{"formula": "InGa5Se2S4", "sg": "Cm", "case": "sheet, 1 layer", "xc": "HSE06+D3", "calculated smallest valence-to-conduction band gap at the same k-point [eV]": 3.161}
{"formula": "ScBr2I", "sg": "C2/m", "case": "sheet, 2 layers", "xc": "HSE06+D3", "calculated smallest valence-to-conduction band gap at the same k-point [eV]": 3.878}
{"formula": "Pb5SSe2Te2(010) slab", "sg": "C2/m", "case": "4.4 Å thin film", "xc": "r²SCAN", "calculated smallest valence-to-conduction band gap at the same k-point [eV]": 1.659}
{"formula": "CuBiSeTe", "sg": "R-3m", "xc": "r²SCAN+rVV10", "calculated smallest valence-to-conduction band gap at the same k-point [eV]": 0.618}
{"formula": "Cs2Te3(100) slab", "sg": "Immm", "case": "4.4 Å thin film", "xc": "DFT-LDA", "calculated smallest valence-to-conduction band gap at the same k-point [eV]": 0.914}
{"formula": "LiAlTe2", "sg": "I-42d", "case": "(110) surface, 20.2 Å film", "xc": "LAK", "calculated smallest valence-to-conduction band gap at the same k-point [eV]": 2.685}
{"formula": "SrGaAlSe4(101) slab", "sg": "P4/nbm", "case": "7.2 Å thin film", "xc": "HSE", "calculated smallest valence-to-conduction band gap at the same k-point [eV]": 2.919}
{"formula": "ScTiTaO6(100) slab", "sg": "P42nm", "case": "9.4 Å thin film", "xc": "HSE", "calculated smallest valence-to-conduction band gap at the same k-point [eV]": 4.426}